Relaxed structures from a DFT study of Fe on Ge's site at the Lomer edge dislocation in Ge (Fd-3m)

They can include metastable forms and reference structures, such as a clean host or a free molecule. Learned potentials proposed many of the starting structures, and made any amorphous part.

The defect in the dipole's cell (FeGe559, charge +2, net moment 4 μB), relaxed in r2SCAN:
560
Lattice="19.962 -20.1924 -2.0262 19.9653 20.1924 1.9898 0 0 16.0607" pbc="T T T"
Ge 20.049 -18.036 -0.019
Ge 22.152 -16.594 -0.027
Ge 18.162 -16.549 -0.024
Ge 20.498 -12.27 -0.023
Ge 24.504 -12.27 -0.026
Ge 16.598 -12.205 -0.017
Ge 12.664 -12.078 -0.011
Ge 14.668 -10.756 -0.017
Ge 18.57 -10.787 -0.02
Ge 22.505 -10.816 -0.025
Ge 26.572 -10.845 -0.027
Ge 8.65 -6.78 -0.006
Ge 12.652 -6.77 -0.013
Ge 16.542 -6.584 -0.007
Ge 20.405 -6.478 -0.019
Ge 24.436 -6.446 -0.025
Ge 28.567 -6.313 -0.032
Ge 32.659 -6.305 -0.031
Ge 10.646 -5.482 -0.012
Ge 6.779 -5.271 -0.008
Ge 14.518 -5.262 -0.014
Ge 18.381 -5.021 -0.006
Ge 22.346 -5.022 -0.019
Ge 26.417 -4.964 -0.032
Ge 34.814 -4.952 -0.03
Ge 30.611 -4.774 -0.03
Ge 9.403 -1.317 -0.014
Ge 11.896 -1.316 -0.013
Ge 5.645 -0.825 -0.004
Ge 15.652 -0.813 -0.019
Ge 1.61 -0.745 0.001
Ge 19.693 -0.736 -0.03
Ge 23.727 -0.704 -0.003
Ge 37.491 -0.686 -0.032
Ge 27.83 -0.553 -0.022
Ge 33.382 -0.547 -0.029
Ge 19.678 -19.443 1.986
Ge 22.34 -15.159 1.983
Ge 18.36 -15.132 1.987
Ge 20.397 -13.698 1.983
Ge 24.427 -13.738 1.981
Ge 16.518 -13.577 1.989
Ge 10.648 -9.427 1.999
Ge 14.677 -9.413 1.992
Ge 18.574 -9.391 1.988
Ge 22.508 -9.362 1.983
Ge 26.574 -9.34 1.981
Ge 30.609 -9.334 1.978
Ge 8.622 -8.113 1.999
Ge 12.661 -8.103 1.992
Ge 16.605 -7.968 1.991
Ge 20.499 -7.908 1.987
Ge 24.508 -7.912 1.983
Ge 28.588 -7.826 1.979
Ge 10.654 -4.179 1.996
Ge 6.878 -3.909 2.001
Ge 14.435 -3.899 1.993
Ge 18.203 -3.582 2.009
Ge 22.188 -3.578 1.985
Ge 26.299 -3.512 1.971
Ge 34.947 -3.488 1.979
Ge 30.612 -3.239 1.977
Ge 8.878 -2.604 1.993
Ge 12.426 -2.604 1.996
Ge 5.196 -2.221 2.002
Ge 16.105 -2.202 1.991
Ge 20.104 -2.086 2.007
Ge 24.133 -2.122 2.004
Ge 37.141 -2.104 1.974
Ge 28.256 -1.973 1.981
Ge 32.974 -1.965 1.977
Ge 8.278 1.969 1.999
Ge 13.002 1.974 1.992
Ge 4.111 2.109 2.003
Ge 17.157 2.138 1.98
Ge 21.07 2.083 2.03
Ge 25.142 2.19 2.006
Ge 36.056 2.225 1.975
Ge 28.823 2.605 1.982
Ge 32.373 2.61 1.984
Ge 10.64 3.244 1.996
Ge 6.305 3.494 1.998
Ge 14.963 3.507 1.99
Ge 23.021 3.548 2.028
Ge 19.07 3.627 1.97
Ge 26.808 3.894 1.99
Ge 34.373 3.914 1.975
Ge 30.595 4.182 1.981
Ge 8.62 7.829 1.998
Ge 12.665 7.831 1.995
Ge 16.74 7.925 1.993
Ge 20.752 7.913 1.994
Ge 24.645 7.968 1.994
Ge 28.59 8.104 1.986
Ge 10.644 9.338 1.996
Ge 14.675 9.351 1.995
Ge 18.745 9.369 1.994
Ge 22.678 9.395 1.991
Ge 26.573 9.414 1.988
Ge 30.603 9.428 1.979
Ge 24.734 13.58 1.989
Ge 16.824 13.744 1.996
Ge 20.855 13.703 1.995
Ge 22.892 15.136 1.99
Ge 18.912 15.164 1.994
Ge 20.049 -18.036 3.997
Ge 22.152 -16.594 3.989
Ge 18.162 -16.549 3.992
Ge 20.499 -12.27 3.992
Ge 24.505 -12.269 3.989
Ge 16.598 -12.205 3.998
Ge 12.664 -12.079 4.003
Ge 14.668 -10.757 3.996
Ge 18.57 -10.788 3.994
Ge 22.505 -10.816 3.989
Ge 26.572 -10.845 3.988
Ge 8.649 -6.78 4.008
Ge 12.652 -6.77 4.001
Ge 16.537 -6.59 3.996
Ge 20.409 -6.476 3.992
Ge 24.436 -6.443 3.99
Ge 28.565 -6.311 3.988
Ge 32.658 -6.304 3.986
Ge 10.645 -5.482 4.003
Ge 6.779 -5.271 4.006
Ge 14.518 -5.263 3.999
Ge 18.377 -5.032 3.993
Ge 22.348 -5.016 3.992
Ge 26.417 -4.958 3.99
Ge 34.814 -4.952 3.986
Ge 30.611 -4.772 3.987
Ge 9.405 -1.317 4.001
Ge 11.897 -1.316 4.005
Ge 5.645 -0.825 4.012
Ge 15.649 -0.81 3.997
Ge 1.61 -0.745 4.016
Ge 23.692 -0.738 3.993
Ge 37.491 -0.686 3.984
Ge 19.717 -0.584 3.988
Ge 27.846 -0.564 3.991
Ge 33.383 -0.547 3.986
Ge 7.871 0.552 4.006
Ge 13.417 0.564 4.001
Ge 3.763 0.691 4.009
Ge 17.504 0.741 3.996
Fe 21.715 0.778 3.992
Ge 25.598 0.76 3.994
Ge 35.608 0.829 3.981
Ge 29.36 1.315 3.987
Ge 31.85 1.323 3.991
Ge 10.641 4.779 4.005
Ge 6.438 4.957 4.006
Ge 14.841 4.964 4.002
Ge 18.895 5.035 3.998
Ge 22.871 5.022 4
Ge 26.731 5.262 3.993
Ge 34.474 5.274 3.986
Ge 30.605 5.484 3.989
Ge 8.592 6.311 4.006
Ge 12.688 6.314 4.004
Ge 16.813 6.459 4.001
Ge 20.845 6.48 3.999
Ge 24.708 6.586 3.996
Ge 28.597 6.771 3.991
Ge 32.602 6.782 3.984
Ge 18.746 10.822 4.002
Ge 22.682 10.792 3.998
Ge 26.583 10.758 3.996
Ge 14.678 10.854 4.003
Ge 24.654 12.208 3.994
Ge 16.747 12.276 4.003
Ge 20.754 12.275 4
Ge 12.668 12.371 4.004
Ge 19.101 16.599 4.004
Ge 23.09 16.553 4.001
Ge 21.204 18.041 3.996
Ge 19.678 -19.443 6.002
Ge 22.34 -15.159 5.998
Ge 18.36 -15.132 6.002
Ge 20.397 -13.698 5.997
Ge 24.428 -13.738 5.995
Ge 16.518 -13.577 6.003
Ge 10.648 -9.427 6.013
Ge 14.677 -9.414 6.004
Ge 18.574 -9.391 6.001
Ge 22.508 -9.362 5.997
Ge 26.574 -9.34 5.996
Ge 30.609 -9.334 5.995
Ge 8.622 -8.113 6.013
Ge 12.661 -8.103 6.006
Ge 16.605 -7.968 6
Ge 20.499 -7.908 5.998
Ge 24.508 -7.912 5.996
Ge 28.588 -7.826 5.997
Ge 10.652 -4.18 6.012
Ge 6.878 -3.91 6.016
Ge 14.434 -3.9 6.006
Ge 18.205 -3.577 5.973
Ge 22.188 -3.576 5.997
Ge 26.299 -3.511 6.008
Ge 34.947 -3.488 5.994
Ge 30.612 -3.238 5.997
Ge 8.878 -2.604 6.008
Ge 12.425 -2.605 6.013
Ge 5.196 -2.221 6.017
Ge 16.104 -2.202 6.003
Ge 20.108 -2.078 5.978
Ge 24.134 -2.121 5.983
Ge 37.142 -2.104 5.989
Ge 28.257 -1.973 6
Ge 32.974 -1.965 5.993
Ge 8.279 1.969 6.015
Ge 13.003 1.974 6.011
Ge 4.111 2.11 6.018
Ge 17.16 2.138 6.013
Ge 21.075 2.085 5.955
Ge 25.14 2.191 5.982
Ge 36.056 2.225 5.991
Ge 28.821 2.604 5.993
Ge 32.373 2.61 6
Ge 10.641 3.244 6.013
Ge 6.306 3.494 6.013
Ge 14.965 3.507 6.013
Ge 19.073 3.628 6.027
Ge 23.02 3.553 5.976
Ge 26.806 3.893 5.995
Ge 34.373 3.914 5.992
Ge 30.594 4.181 5.995
Ge 8.621 7.829 6.014
Ge 12.666 7.831 6.012
Ge 16.74 7.925 6.009
Ge 20.752 7.913 6.004
Ge 24.645 7.968 5.999
Ge 28.589 8.104 5.999
Ge 10.644 9.339 6.013
Ge 14.676 9.351 6.011
Ge 18.745 9.369 6.009
Ge 22.678 9.395 6.004
Ge 26.573 9.414 6
Ge 30.602 9.427 5.993
Ge 24.734 13.58 6.003
Ge 16.824 13.744 6.011
Ge 20.855 13.703 6.01
Ge 22.892 15.136 6.005
Ge 18.913 15.164 6.009
Ge 20.05 -18.036 8.012
Ge 22.153 -16.594 8.004
Ge 18.164 -16.549 8.007
Ge 20.498 -12.269 8.007
Ge 24.505 -12.27 8.004
Ge 16.598 -12.205 8.013
Ge 12.664 -12.078 8.017
Ge 14.668 -10.757 8.009
Ge 18.569 -10.787 8.008
Ge 22.505 -10.816 8.004
Ge 26.572 -10.845 8.004
Ge 8.648 -6.784 8.024
Ge 12.651 -6.771 8.015
Ge 16.542 -6.583 7.998
Ge 20.405 -6.477 8.003
Ge 24.436 -6.446 8.004
Ge 28.567 -6.313 8.008
Ge 32.658 -6.303 8.002
Ge 10.644 -5.483 8.018
Ge 6.779 -5.271 8.022
Ge 14.518 -5.262 8.013
Ge 18.382 -5.018 7.99
Ge 22.346 -5.021 8.003
Ge 26.417 -4.964 8.011
Ge 34.814 -4.951 8.001
Ge 30.611 -4.773 8.004
Ge 9.403 -1.317 8.017
Ge 11.895 -1.316 8.02
Ge 5.644 -0.825 8.027
Ge 15.653 -0.813 8.014
Ge 1.609 -0.745 8.031
Ge 19.695 -0.733 8.017
Ge 23.727 -0.702 7.99
Ge 37.49 -0.686 7.999
Ge 27.83 -0.553 8.004
Ge 33.382 -0.547 8.001
Ge 7.87 0.552 8.022
Ge 13.421 0.557 8.016
Ge 3.763 0.691 8.024
Ge 17.529 0.704 8.009
Ge 21.574 0.772 8.008
Ge 25.598 0.82 8.005
Ge 35.607 0.829 7.996
Ge 29.355 1.319 8.003
Ge 31.848 1.321 8.006
Ge 10.642 4.779 8.022
Ge 6.438 4.957 8.022
Ge 14.842 4.965 8.021
Ge 22.867 5.016 7.991
Ge 18.89 5.053 8.027
Ge 26.73 5.26 8.001
Ge 34.474 5.274 8.001
Ge 30.604 5.484 8.003
Ge 8.593 6.311 8.022
Ge 12.689 6.314 8.021
Ge 16.807 6.468 8.023
Ge 20.848 6.484 8.012
Ge 24.705 6.582 7.996
Ge 28.596 6.77 8.003
Ge 32.601 6.782 7.998
Ge 18.746 10.823 8.017
Ge 22.682 10.792 8.011
Ge 26.583 10.758 8.008
Ge 14.678 10.854 8.019
Ge 24.654 12.208 8.009
Ge 16.747 12.276 8.018
Ge 20.754 12.275 8.015
Ge 12.668 12.371 8.02
Ge 19.101 16.599 8.019
Ge 23.09 16.553 8.016
Ge 21.204 18.04 8.011
Ge 19.678 -19.443 10.017
Ge 22.34 -15.159 10.013
Ge 18.361 -15.131 10.017
Ge 20.398 -13.697 10.013
Ge 24.428 -13.738 10.011
Ge 16.519 -13.575 10.019
Ge 10.646 -9.429 10.028
Ge 14.678 -9.41 10.015
Ge 18.572 -9.39 10.015
Ge 22.506 -9.362 10.011
Ge 26.573 -9.34 10.011
Ge 30.609 -9.334 10.012
Ge 8.617 -8.119 10.029
Ge 12.66 -8.103 10.021
Ge 16.607 -7.962 10.009
Ge 20.498 -7.907 10.012
Ge 24.506 -7.913 10.011
Ge 28.588 -7.827 10.013
Ge 10.648 -4.181 10.027
Ge 6.876 -3.911 10.031
Ge 14.428 -3.903 10.022
Ge 18.177 -3.629 10.013
Ge 22.161 -3.595 10.014
Ge 26.272 -3.492 10.011
Ge 34.945 -3.488 10.009
Ge 30.605 -3.236 10.01
Ge 8.875 -2.604 10.023
Ge 12.421 -2.607 10.027
Ge 5.195 -2.221 10.032
Ge 16.101 -2.213 10.019
Ge 20.057 -2.149 10.02
Ge 24.074 -2.103 10.01
Ge 37.14 -2.104 10.005
Ge 28.239 -1.965 10.012
Ge 32.971 -1.964 10.008
Ge 8.28 1.969 10.03
Ge 13.012 1.971 10.025
Ge 4.112 2.109 10.033
Ge 17.179 2.114 10.02
Ge 21.195 2.157 10.027
Ge 25.149 2.216 10.014
Ge 36.058 2.225 10.006
Ge 28.829 2.61 10.01
Ge 32.376 2.608 10.014
Ge 10.645 3.241 10.028
Ge 6.307 3.494 10.028
Ge 14.981 3.498 10.025
Ge 19.091 3.606 10.023
Ge 23.074 3.636 10.022
Ge 26.822 3.906 10.014
Ge 34.375 3.914 10.007
Ge 30.602 4.184 10.011
Ge 8.62 7.83 10.029
Ge 12.666 7.832 10.029
Ge 16.738 7.93 10.029
Ge 20.754 7.916 10.02
Ge 24.642 7.963 10.009
Ge 28.588 8.102 10.013
Ge 10.644 9.339 10.029
Ge 14.674 9.354 10.029
Ge 18.745 9.37 10.024
Ge 22.68 9.396 10.019
Ge 26.571 9.411 10.011
Ge 30.601 9.427 10.007
Ge 24.734 13.579 10.019
Ge 16.825 13.744 10.027
Ge 20.855 13.703 10.025
Ge 22.893 15.135 10.021
Ge 18.913 15.164 10.024
Ge 20.049 -18.036 12.027
Ge 22.153 -16.594 12.019
Ge 18.163 -16.549 12.022
Ge 20.497 -12.268 12.022
Ge 24.503 -12.269 12.019
Ge 16.598 -12.203 12.028
Ge 12.667 -12.073 12.034
Ge 10.637 -10.763 12.036
Ge 18.569 -10.784 12.024
Ge 22.504 -10.815 12.02
Ge 26.571 -10.845 12.018
Ge 14.673 -10.748 12.027
Ge 8.646 -6.784 12.038
Ge 12.649 -6.772 12.031
Ge 16.53 -6.602 12.026
Ge 20.402 -6.484 12.022
Ge 24.433 -6.448 12.02
Ge 28.559 -6.306 12.018
Ge 32.656 -6.302 12.017
Ge 10.642 -5.485 12.032
Ge 6.777 -5.272 12.037
Ge 14.515 -5.266 12.029
Ge 18.365 -5.05 12.023
Ge 22.344 -5.028 12.022
Ge 26.403 -4.951 12.02
Ge 34.813 -4.951 12.016
Ge 30.607 -4.771 12.018
Ge 9.403 -1.317 12.032
Ge 11.895 -1.316 12.034
Ge 5.644 -0.825 12.042
Ge 15.653 -0.819 12.028
Ge 1.609 -0.745 12.046
Ge 19.686 -0.743 12.024
Ge 23.727 -0.694 12.024
Ge 37.49 -0.686 12.014
Ge 27.828 -0.551 12.021
Ge 33.382 -0.547 12.017
Ge 7.869 0.551 12.036
Ge 13.423 0.555 12.031
Ge 3.763 0.691 12.039
Ge 17.529 0.698 12.027
Ge 21.571 0.748 12.026
Ge 25.6 0.826 12.024
Ge 35.608 0.829 12.011
Ge 29.356 1.321 12.018
Ge 31.848 1.322 12.021
Ge 10.644 4.778 12.035
Ge 6.439 4.957 12.037
Ge 14.848 4.959 12.032
Ge 18.905 5.038 12.029
Ge 22.887 5.058 12.03
Ge 26.735 5.268 12.023
Ge 34.475 5.275 12.016
Ge 30.609 5.487 12.02
Ge 8.594 6.31 12.036
Ge 12.693 6.311 12.034
Ge 16.817 6.459 12.032
Ge 20.849 6.491 12.03
Ge 24.722 6.607 12.027
Ge 28.602 6.774 12.022
Ge 32.605 6.786 12.015
Ge 26.577 10.748 12.027
Ge 18.748 10.822 12.033
Ge 22.683 10.79 12.029
Ge 14.676 10.858 12.034
Ge 24.655 12.207 12.024
Ge 16.748 12.276 12.034
Ge 20.755 12.274 12.031
Ge 12.667 12.373 12.035
Ge 19.099 16.599 12.034
Ge 23.089 16.553 12.031
Ge 21.203 18.04 12.026
Ge 19.678 -19.443 14.032
Ge 22.339 -15.159 14.028
Ge 18.36 -15.131 14.032
Ge 20.397 -13.697 14.028
Ge 24.427 -13.737 14.026
Ge 16.518 -13.575 14.034
Ge 10.649 -9.426 14.045
Ge 14.679 -9.41 14.041
Ge 18.573 -9.39 14.034
Ge 22.507 -9.363 14.029
Ge 26.574 -9.341 14.026
Ge 30.609 -9.335 14.022
Ge 8.622 -8.113 14.046
Ge 12.661 -8.102 14.039
Ge 16.607 -7.962 14.041
Ge 20.499 -7.908 14.033
Ge 24.507 -7.914 14.029
Ge 28.588 -7.827 14.023
Ge 10.648 -4.181 14.041
Ge 6.876 -3.911 14.046
Ge 14.428 -3.904 14.037
Ge 18.177 -3.631 14.032
Ge 22.161 -3.595 14.03
Ge 26.272 -3.493 14.029
Ge 34.945 -3.488 14.025
Ge 30.605 -3.235 14.025
Ge 8.875 -2.604 14.038
Ge 12.421 -2.607 14.041
Ge 5.194 -2.221 14.048
Ge 16.101 -2.214 14.036
Ge 20.056 -2.15 14.029
Ge 24.074 -2.104 14.037
Ge 37.14 -2.104 14.02
Ge 28.24 -1.964 14.029
Ge 32.971 -1.964 14.023
Ge 8.28 1.969 14.044
Ge 13.012 1.971 14.038
Ge 4.112 2.109 14.048
Ge 17.179 2.114 14.035
Ge 21.195 2.157 14.025
Ge 25.15 2.215 14.035
Ge 36.058 2.225 14.021
Ge 28.83 2.61 14.026
Ge 32.376 2.608 14.03
Ge 10.645 3.242 14.042
Ge 6.306 3.494 14.043
Ge 14.98 3.498 14.039
Ge 19.091 3.606 14.036
Ge 23.075 3.635 14.038
Ge 26.822 3.906 14.031
Ge 34.375 3.914 14.022
Ge 30.602 4.184 14.026
Ge 8.62 7.829 14.043
Ge 12.666 7.83 14.04
Ge 16.738 7.93 14.035
Ge 20.755 7.915 14.04
Ge 24.642 7.962 14.047
Ge 28.59 8.102 14.033
Ge 10.645 9.336 14.042
Ge 14.674 9.353 14.038
Ge 18.746 9.37 14.041
Ge 22.68 9.396 14.037
Ge 26.571 9.41 14.039
Ge 24.734 13.579 14.034
Ge 16.824 13.744 14.042
Ge 20.854 13.703 14.04
Ge 22.892 15.135 14.036
Ge 18.912 15.164 14.039
Ge 13.421 0.557 16.046
Ge 17.528 0.703 16.045
Ge 21.573 0.768 16.042
Ge 25.598 0.819 16.044
Ge 35.608 0.829 16.026
Ge 29.356 1.319 16.034
Ge 31.848 1.322 16.037
Ge 10.641 4.779 16.048
Ge 14.841 4.965 16.043
Ge 18.89 5.053 16.03
Ge 26.73 5.259 16.044
Ge 34.474 5.275 16.031
Ge 30.605 5.485 16.036
Ge 12.689 6.314 16.047
Ge 16.807 6.468 16.04
Ge 20.849 6.483 16.048
Ge 28.596 6.771 16.039
Ge 32.602 6.785 16.029
Ge 18.746 10.823 16.049
Ge 22.682 10.792 16.046
Ge 26.583 10.758 16.044
Ge 14.678 10.853 16.048
Ge 24.654 12.208 16.04
Ge 16.747 12.276 16.048
Ge 20.754 12.275 16.046
Ge 12.668 12.37 16.049
Ge 19.099 16.599 16.049
Ge 23.089 16.553 16.046
Ge 21.203 18.04 16.041
Ge 7.87 0.552 16.051
Ge 3.763 0.691 16.054
Ge 6.438 4.958 16.052
Ge 22.866 5.011 16.07
Ge 8.592 6.311 16.051
Ge 24.705 6.579 16.059
